Formula, Symmetry, Case, Functional, Remark, "Line energy (core, elastic and stacking fault parts) [eV/Å]"
cubic germanium, Fd3̄m, "Shockley partial of 90° character, Burgers vector 1/6⟨112⟩, line along ⟨110⟩, glide plane (111), core structure: glide set, with the double-period reconstruction, dipole array with cores 20 Å apart", HSE06 on r2SCAN geometries, not checked against measurements, 0.484